Calculated properties

When Sr2ZnAs2 (Pmmn) is calculated with HSE, the computed least direct gap is 0.79 eV.